DFT results

| crystal | space group | expt. | theory | heat of formation [eV/atom] |
|---|---|---|---|---|
| monoclinic VSr2Cl6 | P21/c, monoclinic | - | r2SCAN+U+rVV10 | -2.4 |
| tetragonal AgCuHf4 | P4/mmm, tetragonal | - | r2SCAN meta-GGA | -0.1 |
| orthorhombic PtCa5 | Pnma, orthorhombic | - | r2SCAN meta-GGA | -0.4 |
| orthorhombic AlPt3Mn2 | Cmmm, orthorhombic | - | r2SCAN meta-GGA | -0.9 |
| tetragonal MoZrMg | P4/nmm, tetragonal | - | r2SCAN meta-GGA | 0.0 |
| monoclinic C6H2N14O4 | P21/c, monoclinic | - | r2SCAN+rVV10 | 0.2 |
| monoclinic AlGd2Ge6 | C2/m, monoclinic | - | r2SCAN meta-GGA | -0.4 |
| orthorhombic Li5PSe4F2 | Amm2, orthorhombic | - | r2SCAN meta-GGA | -1.6 |
| tetragonal Pt2Cr | I4/mmm, tetragonal | - | r2SCAN meta-GGA | -0.4 |
| RbKPbO3 | C2/c | - | r2SCAN meta-GGA | -1.4 |
| orthorhombic Fe2MnV3 | Cmmm, orthorhombic | - | r2SCAN meta-GGA | -0.1 |
| AcAlV2O8 | P-3m1 | - | r2SCAN meta-GGA | -3.1 |
| orthorhombic NiCa5 | Pnma, orthorhombic | - | r2SCAN meta-GGA | 0.0 |
| tetragonal CuPdLaP2 | I-4m2, tetragonal | - | r2SCAN meta-GGA | -0.9 |
| LaCuOS | P4/nmm | - | r2SCAN meta-GGA | -2.3 |
| cubic FeFr3H6 | Fm-3m, cubic | - | r2SCAN meta-GGA | -0.1 |
| MgRhAl11 | C2/m | - | r2SCAN meta-GGA | -0.1 |
| Na2Mn2TiS6 | C2/m | - | r2SCAN meta-GGA | -1.2 |
| rhombohedral MnCu3Li4O8 | R-3m, rhombohedral | - | r2SCAN+U | -1.6 |
| monoclinic Pu2MgK3O9 | Cm, monoclinic | - | r2SCAN+U | -2.4 |
| monoclinic RhMg2Ca8 | C2/m, monoclinic | - | r2SCAN meta-GGA | -0.1 |
| modified spinel zinc silicate | - | Zn2SiO4 (R-3): formation enthalpy = -2.4233 eV/atom (298 K) | r2SCAN meta-GGA | -2.2 |
| orthorhombic WNbRbO6 | Imma, orthorhombic | - | r2SCAN meta-GGA | -2.6 |
| orthorhombic NpP2S7 | Fddd, orthorhombic | - | r2SCAN+rVV10 | -0.8 |